Ti2MnFePt4 [#65]; DFT (PBEsol); net moment: 0.69 μB/atom
L12 Mn3Ge, -1.2% uniaxial strain along [001]; LAK; net moment: 2.93 μB/atom; vs observed: unstrained Mn3Ge (D0_22, I4/mmm): saturation moment per atom = 0.23 μB (298 K, composition Mn3.4Ge)